DFT results

crystal, space group, system, method, remark, E_form [eV]
monoclinic Fe7Pt3Ni2, P2/m, "neutral point defect V_Fe (site 2 of 5), vs. pure elements, 24 atoms/cell", r²SCAN, -, 1.66
tetragonal YSc2GaN, P4/mmm, "neutral point defect O_i, vs. pure elements, 30 atoms/cell", r²SCAN, -, -4.40
Ti3Fe, Cmcm, "neutral Ti vacancy (15-fold site), 24-atom cell, Fe-rich", r²SCAN, -, 2.73
monoclinic ordered Sc0.5In0.5N, C2/c, "neutral point defect N_i, vs. pure elements, 32 atoms/cell", MS1, doubtful: it includes the strain energy of another functional's geometry, 3.94
trigonal Ti5NbCN5, P3m1, "neutral point defect C_N (site 5 of 5), vs. pure elements, 48 atoms/cell", r²SCAN+D3(BJ), "doubtful: the cells may differ in a second way, such as a distortion that only some of them made, so their differences needn't come from the stated change", 1.57
dolomite-type CaB2SnO6, -, "neutral point defect H_i, vs. pure elements, 40 atoms/cell", MACE-MPA-0+D3(BJ) (machine-learned potential), -, 0.58
trigonal K3BiAs6Se12, P-3, "neutral point defect V_K (12-fold site), vs. pure elements, 44 atoms/cell", LAK, doubtful: it includes the strain energy of another functional's geometry, 3.66
MgZn6O7, Imm2, "neutral Zn vacancy (site 1 of 3), 28-atom cell, from the pure elements", r²SCAN, -, 6.21
In5P2As2Sb, Cm, "neutral H interstitial, 30-atom cell, from the pure elements", HSE, doubtful: it includes the strain energy of another functional's geometry, 1.68
cubic MgSc3O, Pm-3m, "neutral point defect V_Sc, vs. pure elements, 40 atoms/cell", r²SCAN, -, 1.66
trigonal ZrTi3C2S2, P3m1, "neutral point defect V_C (next to 6 Ti), vs. pure elements, 32 atoms/cell", SCAN+rVV10, doubtful: it includes the strain energy of another functional's geometry, 3.16
orthorhombic Al3BP2As2, Pmm2, "neutral point defect P_B, vs. pure elements, 72 atoms/cell", GGA-PBEsol, doubtful, -0.06
Pb8S5Se3, P-1, "neutral Se interstitial, 32-atom cell, from the pure elements", SevenNet-0 (machine-learned potential), -, 1.31
InAl3P2As2, P-4m2, "neutral Al vacancy (next to 4 P), 32-atom cell, from the pure elements", HSE, doubtful: it includes the strain energy of another functional's geometry, 5.71
orthorhombic MoNi2Si3, Pmc21, "neutral point defect Ni_Si (9-fold site), vs. pure elements, 24 atoms/cell", vdW-DF-cx, doubtful: it includes the strain energy of another functional's geometry, 2.42
Cd4Hg2S3Se3, Pmm2, "neutral Cd vacancy (site 4 of 4), 24-atom cell, from the pure elements", HSE, doubtful: it includes the strain energy of another functional's geometry, 4.91
rhombohedral V2Mn3Ru3, R3m, "neutral point defect v_Mn (next to 1 Mn, 7 Ru and 6 V), vs. pure elements, 32 atoms/cell", PET-OMat-S (machine-learned potential), -, 1.65
monoclinic La2ScZrAs4, P2/m, "neutral point defect V_La (site 2 of 2), vs. pure elements, 32 atoms/cell", HSE, doubtful: it includes the strain energy of another functional's geometry, 4.83
tetragonal Mg4YPt5, P4/mmm, "neutral point defect Pt_Mg (10-fold site), vs. pure elements, 40 atoms/cell", r²SCAN+SOC, doubtful: it includes the strain energy of another functional's geometry, 1.34
monoclinic PtCuTe4, P2/m, "neutral point defect V_Te (next to 1 Cu and 2 Pt), vs. pure elements, 48 atoms/cell", HSE, doubtful: it includes the strain energy of another functional's geometry, 0.87
triclinic Sn5Ge2Si5, P1, "neutral point defect V_Si (next to 2 Ge, 1 Si and 1 Sn), vs. pure elements, 24 atoms/cell", PET-OMAD-S (machine-learned potential), -, 1.07
Ca2Ag5Zn5, Pmmm, "neutral Ca-on-Ag antisite (next to 5 Ag, 3 Ca and 4 Zn), 24-atom cell, from the pure elements", r²SCAN, -, 0.86
triclinic Sr3PdGa3, P-1, "neutral point defect V_Pd, vs. pure elements, 28 atoms/cell", vdW-DF3-opt2, doubtful: it includes the strain energy of another functional's geometry, 1.97
tetragonal Pd4AuIn3, P4/mmm, "neutral point defect In_Pd (site 2 of 2), vs. pure elements, 32 atoms/cell", GGA-PBEsol, -, 1.26